Calculated properties

At the LAK on r2SCAN geometries level, an O atom (bonded to 2 Ga and 1 Zn at 1.78 to 2.00 Å) in amorphous GaZnO_x (Ga/Zn = 1/5) (undefected host, quenched structure no. 1) (remark: such values missed their lab check; a learned potential made the glass) shows a quadrupole coupling C_Q of ¹⁷O of 4.70 MHz.
According to HSE06 on r2SCAN geometries, an O atom (bonded to 2 In and 2 Ga; 3.32 Å from the defect) at interstitial H (charge -1; as H on metal; nearest metals In at 1.8 Å, In at 2.2 Å, Zn at 2.4 Å, In at 2.5 Å and In at 3.1 Å) in amorphous 4:2:3 indium-gallium-zinc oxide (remark: such values missed their lab check; a learned potential made the glass; usually not the lowest form at this charge) has a quadrupole coupling C_Q of ¹⁷O of -2.35 MHz.
At the r2SCAN ΔSCF on r2SCAN+rVV10 geometries level, a surface Si atom (bonded to 3 Si, and to Hf of the adsorbate; 0.2 Å above the adsorbate-free surface's top heavy atom) beside the adsorbed product of the step Si-H* + HfCp(NMe2)3 → Si-Hf(C5H5)(NMe2)2* + HNMe2 on Si(100)-(2×1) with two H atoms per dimer, one at each end (areal coverage of 0.85 per square nanometer) (remark: its lab check passed, but had no case like this; the product may have lower forms) shows a core-level Si 2p3/2 binding energy (from the vacuum level of the adsorbate-free surface, calibrated to one measured line) of 103.52 eV, a core-level Si 2p3/2 binding-energy shift (relative to the substrate's own line) of -0.33 eV, an initial-state part of the Si 2p3/2 shift (relative to the substrate's own line) of -0.37 eV and a final-state (screening) part of the Si 2p3/2 shift (relative to the substrate's own line) of 0.04 eV.
At the HSE06 ΔSCF on r2SCAN geometries level, an O vacancy (VO) in α-SnO (No. 129) (charge +2, atom: Sn with 3 O at 2.12 to 2.18 Å, 2.4 Å from the defect) (remark: such values missed their lab check, which had only other elements) shows a core-level Sn 3d binding-energy shift (relative to the perfect crystal) of 0.42 eV.
According to B3LYP-D4/C-PCM, the third transition state in the aqueous cleavage of the Si-H bond of SiH-H on an edge of a ten-atom cage cut from silicon and capped with H, as on a (100) face (a cluster model of silicon) by OH⁻ (3 further explicit waters, etchant at 1 mol/L, associative path; at this point: H transfer) has a Si-H distance (bond to the leaving group) of 3.339 Å and a magnitude of the imaginary frequency of 866 cm-1.
According to DFT-r2SCAN, a Ga atom (bonded to 4 O; 2.58 Å from the defect) at interstitial H (charge +1; as a hydroxyl; nearest metals Ga at 2.4 Å, Zn at 2.6 Å, Ga at 2.6 Å, In at 2.7 Å and In at 2.7 Å) in a-InGaZnO4 obtained at a quenching rate of 270 K ps⁻¹ (remark: such values missed their lab check; a learned potential made the glass) has a quadrupole coupling C_Q of ⁷¹Ga of 19.4 MHz and a field-gradient asymmetry η of 0.35.
At the HSE06 ΔSCF on r2SCAN+rVV10 geometries level, a Hf atom (in C5H6HfO; bonded to O and 5 C, and to 3 O of the surface) of the adsorbed product of the step (O)2Hf(C5H5)(NMe2)* + H2O → (O)2Hf(C5H5)(OH)* + HNMe2 (earlier: HfCp(NMe2)3 binds at O-H and loses NMe2 as HNMe2, then the grafted group loses NMe2 as HNMe2 to another O-H) on HfO2(-111) (monoclinic, hydroxylated, 2.3 terminal OH nm⁻² + 2.3 bridging OH nm⁻²) (areal coverage of 0.76 per square nanometer) (remark: not checked against measurements; the product may have lower forms; less sure for a transition metal in a compound) shows a core-level Hf 4f7/2 binding-energy shift (relative to Hf bonded to 3 N and 5 C in gaseous HfCp(NMe2)3) of 0.72 eV.
At the DFT-r2SCAN level, an O atom (bonded to 1 In and 2 Ga; 3.60 Å from the defect) at an O vacancy holding one H (charge -1; as H on metal; the missing O was bonded to 1 In, 1 Ga and 1 Zn; nearest metals In at 2.0 Å, Zn at 2.1 Å, Ga at 2.6 Å, Ga at 3.2 Å and Zn at 3.5 Å) in amorphous 1:2:1 indium-gallium-zinc oxide (remark: not checked against measurements; a learned potential made the glass; metals trap two of the electrons, and in HSE06 such forms are almost never as stable as charge +1; includes a lasting rearrangement of the glass; without the cell's charged background, about 0.2 eV higher per unit of positive charge; with the core hole its sign may differ) shows an initial-state O 1s binding-energy shift (relative to its element's mean in the defect-free film) of -0.08 eV and an initial-state O 1s binding-energy shift (relative to the same atom without the defect) of -0.15 eV.
According to r2SCAN+rVV10, tricarbonyl(cycloheptatriene)molybdenum adsorbed on a full inhibitor layer of acetic acid (bound by AcOH → C2H3O2* + ½ H2; 5.6 per nm²), less one molecule per cell, on bare TiN(100) (1.78 nm² cell) (remark: not checked against measurements) has a molecular adsorption energy (negative if bound) of -1.16 eV.
According to harmonic transition-state theory on rev-vdW-DF2, the reaction SiCl3N(CH3)2* → N(CH3)2* + SiCl3* on Si-terminated NbSi2(10-12) (remark: this method missed its lab check on barriers) has a log10 of the forward rate constant in s⁻¹ (200 °C) of 0.6, a log10 of the forward rate constant in s⁻¹ (300 °C) of 2.6, a log10 of the forward rate constant in s⁻¹ (400 °C) of 4.0, a log10 of the backward rate constant in s⁻¹ (300 °C, per site at unit coverages) of -5.3 and a log10 of the reaction probability per collision from the gas (300 °C) of -9.3.
At the unimolecular rate theory on r2SCAN-D4//PBE0-D3(BJ) level, gaseous SiI4 (10 Pa in 100 Pa of N2) (remark: the same calculation in ωB97M-V missed its lab check on main-group rates) shows a log10 of an upper bound on the total one-step unimolecular decomposition rate in s⁻¹ (100 °C) of -18.7, a log10 of an upper bound on the total one-step unimolecular decomposition rate in s⁻¹ (200 °C) of -11.9, a log10 of an upper bound on the total one-step unimolecular decomposition rate in s⁻¹ (300 °C) of -7.5, a log10 of an upper bound on the total one-step unimolecular decomposition rate in s⁻¹ (400 °C) of -4.6 and a temperature at which an upper bound on the total one-step unimolecular decomposition rate reaches 0.01 s⁻¹ of 530 °C.
According to PBEsol + harmonic transition-state theory on rescaled r2SCAN geometries and vibrations, O hopping between interstitial positions in IrAl (No. 221) (p(O2) = 1 bar, dilute-solution approximation, compound formation neglected) (remark: not checked against measurements; the real crystal is probably full of vacancies, unlike this ideal one) has a log10 of the permeability in atoms/(m s) (100 °C) of 2.4, a log10 of the permeability in atoms/(m s) (400 °C) of 9.3 and a log10 of the permeability in atoms/(m s) (800 °C) of 12.5.
At the r2SCAN+rVV10 level, a regular Si-O bond near the interface of SiO2 on Si(001) (0.7 Å into the amorphous SiO2 from interface 1, total charge 0, reaction: among the atoms of Si-O + H2O, a step that breaks O-H and forms Si-O and O-H) (remark: one path at one site in one model; not checked against measurements) shows an energy of the final state relative to the neutral site alone and H2O in the gas of 0.71 eV.
At the transition-state theory on optB88-vdW//r2SCAN+rVV10 level, tricarbonyl(trimethylenemethane)ruthenium adsorbed on a full inhibitor layer of 3-hexyne (bound by hexyne + H* → C6H11*; 3.0 per nm²) on hydroxylated ZrO2(-111) in the monoclinic phase, with 4.5 bridging OH/nm² (in-plane cell area 1.33 nm², pressure of the gas 10 Pa) (remark: not checked against measurements; with estimated vibrations) shows a log10 of the equilibrium fractional coverage by the intact molecule, ignoring reactions (250 °C) of -8.5.
According to ωB97M-V/SMD//B3LYP-D4, the aqueous cleavage of the Si-Ge bond of SiH2F-GeH3 (a cluster model of SiGe) by water (3 further explicit waters, in pure water, associative path) (remark: this method missed its lab check; ωB97M-V's barriers for Ge and SiGe are far above those from measured etch rates) has a Gibbs energy barrier at 25 °C (largest rise from the reactants or any minimum reached first) of 70.1 kJ/mol and a log10 of the Eyring rate per bond in s⁻¹ (25 °C, in pure water) of 0.5.
According to HSE06 on r2SCAN+rVV10 geometries, polar orthorhombic (Pca21) ZrO2 with Gd on 6.25% of the cation sites and compensating vacancies on 1.56% of the O sites ((111) film at +2% biaxial strain, one quasi-random Zr30Gd2O63 cell, uniform polarization reversal with the polar and spacer layers swapping roles) (remark: 4f levels left out) has a theoretical band gap (at the transition state) of 5.38 eV.